Simulation summary

We ran PBEsol on r2SCAN geometries on F on O's site (2.7 Å into the monoclinic HfO2(001) from the electrode's outer plane; nearest its centre are F at 0.0 Å, Hf at 2.1 Å and Hf at 2.1 Å) in a stack of m-HfO2(001) between two Ti3AlC(001) contacts (remark: atoms' shifts narrowly missed their lab check; one small model of the interface; atoms move off their sites; the stack's own moments are left out) and found that its initial-state Ti 2p binding-energy shift caused by the defect (one atom 2.9 Å from the defect's centre) is -0.23 eV, its initial-state O 1s binding-energy shift caused by the defect (one atom 3.0 Å from the defect's centre) is 0.02 eV, its initial-state Al 2p binding-energy shift caused by the defect (one atom 3.1 Å from the defect's centre) is 0.01 eV, its initial-state O 1s binding-energy shift caused by the defect (one atom 3.1 Å from the defect's centre) is -0.06 eV, its initial-state Hf 4f binding-energy shift caused by the defect (one atom 3.3 Å from the defect's centre) is -0.13 eV and its initial-state Hf 4f binding-energy shift caused by the defect (one atom 3.4 Å from the defect's centre) is -0.22 eV.

When the Ca–Zr complex (Ca_Hf–Zr_Hf) in monoclinic HfO2 (charge -1, spin 1/2, about C1 symmetry, nucleus: Hf with 7 O at 2.04 to 2.24 Å, 3.2 Å from the atom with the most spin) is calculated with PBEsol on HSE06 geometries (remark: this charge is never the stable one; the isotropic part lacks core polarization), the isotropic ¹⁷⁷Hf hyperfine coupling a is -5.95 MHz and the axial ¹⁷⁷Hf hyperfine coupling b (A∥ = a + 2b) is -0.20 MHz.